First-principles data

* NaLiBa₂Sb₂ (Pmma): r2SCAN+rVV10 ΔEf -1.08 eV/atom
* HgCl2·H2O (P21): r2SCAN+rVV10 ΔEf -0.92 eV/atom
* WMoO₆ (Pc): r²SCAN ΔEf -2.19 eV/atom
* BaAl₂P₂ (P6₃/mmc): r2SCAN+rVV10 ΔEf -0.81 eV/atom
* Na₂TaNbO₆ (R3): r²SCAN ΔEf -2.80 eV/atom
* Ca₂AuN (Cmcm): r²SCAN ΔEf -0.93 eV/atom
* Cu2ScS4 (P-3m1): r²SCAN ΔEf -0.98 eV/atom
* Cs₂LiAlF₆ (P3̄m1): r2SCAN+rVV10 ΔEf -3.50 eV/atom